compound; space group; theory; result
Rb₅NaO₂Te; P4/mmm; SevenNet-l3i5 (machine-learned potential); "modulus of rigidity (Hill average) 7.49 GPa; Young's modulus E in the Hill approximation 19.49 GPa; second-order elastic constant C11 29.14 GPa; second-order elastic constant C12 8.20 GPa; second-order elastic constant C13 11.37 GPa; second-order elastic constant C33 26.51 GPa"
L10 TaIr; -; PET-OMAD-S (machine-learned potential); "modulus of rigidity (Hill average) 107.2 GPa; Young's modulus E in the Hill approximation 285.2 GPa; second-order elastic constant C11 447.6 GPa; second-order elastic constant C12 161.1 GPa; second-order elastic constant C13 204.8 GPa; second-order elastic constant C33 479.1 GPa"
BaMg₂P₂; Fddd; PET-OMAD-S (machine-learned potential); "modulus of rigidity (Hill average) 19.24 GPa; Young's modulus E in the Hill approximation 51.18 GPa; Poisson's ratio (Hill) 0.330; polycrystalline longitudinal elastic wave velocity vl 4.799 km/s; vt (polycrystal) 2.416 km/s; Debye temperature from elastic wave velocities 275.9 K"
B₄PAs₂Sb; Pmm2; PET-MAD-S 1.6 (machine-learned potential); "modulus of rigidity (Hill average) 115.6 GPa; Young's modulus E in the Hill approximation 269.4 GPa; Poisson's ratio (Hill) 0.165; empirical-model Hv 17.46 GPa; polycrystalline longitudinal elastic wave velocity vl 7.536 km/s; vt (polycrystal) 4.775 km/s"